DFT results

r2SCAN predicts that the C-decorated hcp Ru (10 -9 -1 7)/(5 -11 6 7) 22° asymmetric GB (lowest arrangement found, 3.37 solute atoms per nm²) (remark: not checked against measurements) has a segregation energy from its most stable site in bulk Ru (negative if bound) (mean per solute atom) of -1.61 eV.